First-principles data

Within r²SCAN+rVV10, β-MoTe2(001) with a cubic ScAl3(100) overlayer is found to have a work per unit area to separate the interface into two free surfaces of 0.846 J/m2, a closest atomic contact across the interface of 2.77 Å and a contact potential of -0.910 eV.

hexagonal AlN(10-10) with a cubic NbN(100) overlayer was studied in r²SCAN+rVV10, where its closest atomic contact across the interface equals 2.23 Å and its interface dipole barrier equals -0.579 eV.